First-principles data

When a surface Ru atom (bonded to 2 H and 9 Ru, and to O of the adsorbate; level with the adsorbate-free surface's top heavy atom; one of 3 alike) beside intact adsorbed O2 on Ru(0001) slab with H adatoms in threefold fcc sites at full monolayer coverage (areal coverage of 0.99 per square nanometer) is calculated with PBEsol ΔSCF on r2SCAN+rVV10 geometries (remark: at best metastable, as a reacted form is lower; a bond of the surface opens), the core-level Ru 3d5/2 binding energy (from the Fermi level, calibrated to one measured line) is 279.95 eV and the core-level Ru 3d5/2 binding-energy shift (relative to the substrate's own line) is -0.04 eV.

When a surface Ru atom (bonded to 6 Al and 4 Ru, and to Cl of the adsorbate; level with the adsorbate-free surface's top heavy atom; one of 2 alike) beside reacted ClF3 (split into Cl (on Al and Ru), F (on Al and Ru) and 2 × F (on Al)) on clean RuAl(110) slab (areal coverage of 1.00 per square nanometer) is calculated with r2SCAN ΔSCF on r2SCAN+rVV10 geometries (remark: its lab check passed, but had no case like this; its calibration, in a metal, may not carry over; other products may be lower), the core-level Ru 3d5/2 binding energy (from the Fermi level, calibrated to one measured line) is 278.54 eV.

We ran PBEsol ΔSCF on r2SCAN+rVV10 geometries on a Ru atom (in O4Ru; bonded to 4 O, and to Si and 2 Ti of the surface) of reacted RuO4 (split into O3Ru (on Si and Ti) and O (on Si and Ti)) on TiSi2(001) (Strukturbericht C54, clean surface) (areal coverage of 0.64 per square nanometer) (remark: its lab check passed, but had no case like this; the thin slab distorts; the surface is metastable, as it has a lower form; its calibration, in a metal, may not carry over; other products may be lower; less sure for a transition metal in a compound) and found that its core-level Ru 3d5/2 binding energy (from the Fermi level, calibrated to one measured line) is 279.66 eV.